Calculated properties

We ran r2SCAN on a (10-17)-oriented Mg2GaSbO6 surface (space group R3) (remark: may be polar) and found that its surface energy is 1.37 J/m2. We ran r²SCAN+rVV10 on a (001)-oriented Ir2SbO6 surface (space group C2/m) and found that its surface energy is 0.78 J/m2. We ran HSE06 on PmTiNbO6 (space group P312) and found that its density is 5.44 g/cm³ and its energy above competing phases is 33 meV/atom. We ran r²SCAN+rVV10 on antiperovskite Sc3AlC and found that its volume is 18.1 Å³/atom. When TaSi (space group Immm) is calculated with r2SCAN, the shear modulus is 113 GPa and the Young's modulus is 283 GPa. When Mg3InGaO6 (space group R3m) is calculated with HSE06 with spin-orbit coupling, the excess of the least direct gap over the band gap by HSE06 with spin-orbit coupling is 0.09 eV and the narrowing of HSE06's band gap by spin-orbit coupling is 0.00 eV. We ran r2SCAN on a (111)-oriented Cu2ZnSnTe2Se2 surface (space group C2) and found that its surface energy is 0.38 J/m2. When Y6O (space group R-3) is calculated with r2SCAN (remark: the magnetic order is undecided), the largest atomic moment is 0.16 μB, the magnetisation is 0.23 T and the size of the spin polarisation at Fermi level is 35 %. We ran r²SCAN+rVV10 on BiScTe3 (space group R3m) and found that its density is 6.55 g/cm³, its energy above competing phases is 23 meV/atom and its cohesive energy is 3.69 eV/atom. We ran r2SCAN on a (041)-oriented Zn16Se15Br surface (space group Cm) and found that its surface energy is 0.30 J/m2. When Ti6GaGe (space group P-6m2) is calculated with r2SCAN, the adsorption energy of F by r2SCAN is -3.284 eV. We ran the study of adsorption in HSE06 (starting from r²SCAN's structures) on a (110)-oriented Pm3Au5 surface (space group Cmcm) and found that its adsorption energy of H by HSE06 is -0.237 eV, its adsorption energy of CO by HSE06 is -0.41 eV and its adsorption energy of H less that of CO by HSE06 is 0.17 eV. We ran r2SCAN on a (11-21)-oriented HfSn2 surface (space group P6222) (remark: on (11−21), next to Hf) and found that its barrier to splitting adsorbed NH3 in r2SCAN is 1.10 eV, its energy of NH3's fragments side by side in r2SCAN is -1.44 eV and its transition-state energy for splitting NH3 in r2SCAN is -0.268 eV. We ran HSE06 on AgCuCdSiTe4 (space group I-4) and found that its theoretical least direct gap is 1.16 eV and its theoretical band gap with spin-orbit coupling is 0.93 eV. We ran HSE06 on Mn2In2O7 (space group Fd-3m) and found that its largest atomic moment is 2.66 μB, its magnetisation is 0.61 T and its lead of parallel spins over the best other order is 16 meV per magnetic atom. When a (103)-oriented TaNi7P2 surface (space group I4/mmm) (NSP calculation) is calculated with r2SCAN, the surface energy is 1.84 J/m2.